Calculated properties

We ran PET-OMAD-S (machine-learned potential) on rock-salt SnS (space group Fm-3m) and found that its highest zone-centre vibration of the computed cell is 98.07 cm⁻¹. We ran DFT (LDA) on the (100) face of WTi5C6 (space group C2/m) (film thickness 19.2 Å) and found that its density of states within about 0.2 eV of the Fermi level is 0.259 states/eV per atom. We ran HSE06@PBE on the (11-20) face of SrPbF4 (space group R-3m) (film thickness 8.3 Å) and found that its calculated band gap is 6.15 eV. We ran SevenNet-l3i5 (machine-learned potential) on Na3LiNb4O12 (space group R3) and found that its formation energy is -2.42 eV per atom. We ran DFT-PBE on the (001) face of low cristobalite (silicon(IV) oxide) (film thickness 12.4 Å) and found that its ionization potential is 8.09 eV. When SiO2 (amorphous) is measured, the ionisation energy is 9.4 eV. When YRe2SiB (space group Cmcm) is calculated with DFT-PBEsol, the volume is 15.8 Å³ per atom. When a 2D slab of Ge3Si3P4As2 (space group Cm) (1 layer thick) is calculated with r2SCAN+D3(BJ) (remark: doubtful), the electron affinity is 3.86 eV. We ran DFT (LDA) on AgMg2 (space group P63/mmc) and found that its formation energy is 0.17 eV per atom. When a neutral Mn antisite on the Ni site (MnNi) (site 2 of 2) in Ni6MnO8 (space group R-3m) (calculated in a cell of 30 atoms) is calculated with PBEsol+U (remark: doubtful), the net spin moment of the cell is 3 μB. We ran WC on a neutral Li interstitial defect (Li_i) in carborundum (space group I-4m2) (+1% biaxial (001) strain, 32-atom supercell, Si-rich conditions) (remark: doubtful: it includes the strain energy of another functional's geometry) and found that its formation energy is 1.74 eV. When the (001) surface of rock-salt HfN (space group Fm-3m) (13.6 Å film) is calculated with DFT-PBEsol (remark: doubtful: it includes the strain energy of another functional's geometry), the surface energy is 1.78 J/m². We ran DFT-PBEsol on cobalt ferrite (space group Fd-3m) (remark: doubtful) and found that its density of states within about 0.4 eV of the Fermi level is 0.809 states/eV per atom and its spin polarisation near the Fermi level is -91.66 %.